Calculations on MgLaAsO (#129) with SevenNet-0 (machine-learned potential) yield a bulk modulus of 68 GPa.

With DFT-PBEsol, we obtain for Sc2ZrTiAu8 (I4/mmm) (remark: without LO-TO splitting) a highest zone-center phonon of 247 cm-1.